{"compound": "Sc2ZnO4", "space_group": "R3m", "method": "DFT-r2SCAN", "hole effective mass mh* harmonically averaged over directions [m_0]": 1.118}